ScRhAuZn (space group F-43m) / r2SCAN / DOS at the Fermi level 0.55 per eV per atom
TlAgBaI4 (space group P2_1/m) / r2SCAN+rVV10 / hull distance 43 meV atom⁻¹ / cohesive energy of the solid 3.08 eV per atom / theoretical density 5.71 g/cm³ / spin-orbit-corrected formation energy per atom -1.111 eV per atom
Zr2VPd (space group P4/mmm) / r2SCAN / interband ε2 at 3 eV 17 / interband ε2 at 5 eV 9.6
Mg2ZrZn6 (space group P6/mmm) / r2SCAN / Drude plasma frequency 5.74 eV / square root of the mean-square Fermi velocity 6.42 ×10⁵ m/s / ρ0λ product 10.4 ×10⁻¹⁶ Ω m² / smallest intraband plasma frequency 5.06 eV / largest principal plasma frequency 6.90 eV / resistivity scaling figure of merit ρλ for the best axis 6.91 ×10⁻¹⁶ Ω m²
LiZnF4 (space group P2_1/c) / r2SCAN / mean atomic volume 10.7 Å³ per atom
Cs2SnPoSe2 (space group C2/m) / r2SCAN+rVV10 / calculated smallest same-k valence-to-conduction gap with SOC 1.26 eV
YInS3 (space group Ama2) / r2SCAN+rVV10 (remark: elastically unstable) / theoretical density 3.67 g/cm³
Ba5Y2Al2ZrO13 (space group P6_3/mmc) / r2SCAN / Vzz(Y) -3.91 ×10²¹ V/m² / ηQ(Y) 0.00 / Vzz(Al) -0.056 ×10²¹ V/m² / ηQ(Al) 0.00 / modulus of the aluminum nuclear quadrupole coupling e²Qq/h 0.198 MHz / maximum aluminum nuclear quadrupole resonance (NQR) frequency 0.059 MHz
HoNiGa4 (space group Cmcm) / r2SCAN / interband ε2 at 0.5 eV 70 / interband ε2 at 0.75 eV 55 / interband ε2 at 1 eV 37 / interband ε2 at 1.25 eV 34 / interband ε2 at 1.5 eV 32 / interband ε2 at 2 eV 27
Ca3Rh4Si4 (space group I-43m) / r2SCAN / volume-specific absorption cross-section σ_abs/V of a small sphere in H₂O (400–700 nm) 22 μm²/μm³ / volume-specific absorption cross-section σ_abs/V of a small sphere in H₂O (700–1350 nm) 7.8 μm²/μm³
MgPd4Bi (space group C2/m) / r2SCAN / interband ε2 at 0.5 eV 81 / interband ε2 at 0.75 eV 42 / interband ε2 at 1 eV 31 / interband ε2 at 1.25 eV 23 / interband ε2 at 1.5 eV 20 / interband ε2 at 2 eV 15
6H-perovskite Ba3LaIr2O9 / r2SCAN / Drude plasma frequency 0.64 eV / square root of the mean-square Fermi velocity 0.97 ×10⁵ m/s / ρ0λ product 128 ×10⁻¹⁶ Ω m² / smallest intraband plasma frequency 0.55 eV / largest principal plasma frequency 0.68 eV / resistivity scaling figure of merit ρλ for the best axis 112 ×10⁻¹⁶ Ω m²